Calculated properties

Nb$_{2}$Ti$_{3}$V$_{4}$ [#164], biaxially strained by +1% in the (0001) plane
functional: HISS
calculated energy gap: 0.00 eV

CaCoNiSi2 [Imma]
functional: hybrid DFT (HSE06)
calculated energy gap: 0.00 eV

Mg$_{2}$TiSiN$_{4}$ [#31], biaxially strained by +0.5% in the (001) plane
functional: DD-RSH-CAM
calculated energy gap: 4.74 eV

antiperovskite Sr$_{3}$SnO [#221], strained +4.5% in shear between [110] and [001]
functional: N12
calculated energy gap: 0.00 eV

PbCdSe$_{2}$ [#123]
functional: revTPSS
calculated energy gap: 0.00 eV

mercuric sulfide [#194]
functional: HSEsol
calculated energy gap: 0.00 eV
measured: HgS (hexagonal, P3121): band gap 2.0 eV (300 K)

C$_{4}$H$_{8}$N$_{2}$O$_{4}$ [#12], external pressure of 2 GPa
functional: HSE06+D3
calculated energy gap: 4.38 eV

Pb$_{3}$CdSeTe$_{3}$ [#8]
functional: hybrid DFT (HSE06)
calculated energy gap: 1.01 eV

tetrachlorosilane [#217]
functional: DD-r2SCANH
calculated energy gap: 10.05 eV

AuNbN$_{2}$ [#166]
functional: PBEsol0
remark: doubtful: differences from other cells or methods may come from unequal k-meshes, smearings or other settings
calculated energy gap: 1.11 eV

Ba$_{2}$SrTa$_{2}$O$_{8}$ [#166]
functional: evGW0@PBEsol
calculated energy gap: 6.19 eV

Sr$_{2}$Cu$_{2}$O$_{5}$ [#55]
functional: AM05
calculated energy gap: 0.00 eV

GaAl3BP5 [R3m], on the lattice of GaAl3BAs5
functional: DFT-PBEsol
calculated energy gap: 0.70 eV

LaRu$_{2}$GeSi [#107], biaxially strained by +2.25% in the (001) plane
functional: HLE17
calculated energy gap: 0.00 eV

W$_{2}$Re$_{2}$S$_{5}$Te$_{3}$ [#156], biaxially strained by +1% in the (0001) plane
functional: HSE06+D3(BJ)
calculated energy gap: 0.00 eV

Sn$_{2}$CdHgSe$_{4}$ [#10]
functional: hybrid DFT (HSE06)
calculated energy gap: 0.00 eV